Calculated properties

- NaAg$_{5}$Cl$_{8}$ [I$\bar{4}$]: r2SCAN+rVV10 calculated band-gap energy 0.00 eV
- CsMn(SeO4)2 [C2/m]: HSE06 calculated band-gap energy 2.81 eV
- Rb$_{3}$TeS$_{2}$ [P$\bar{6}$2m]: HSE06 calculated band-gap energy 1.26 eV
- Ba2ZnSb2 [Ibam]: HSE06 calculated band-gap energy 0.80 eV
- BaAgNiF$_{6}$ [C2]: HSE06 calculated band-gap energy 2.40 eV
- Na3SiS3 [P21/c]: r2SCAN calculated band-gap energy 3.58 eV
- Cu$_{6}$OF$_{11}$ [P1]: r2SCAN calculated band-gap energy 0.00 eV
- Na$_{2}$NiVF$_{7}$ [Imma]: HSE06 calculated band-gap energy 3.64 eV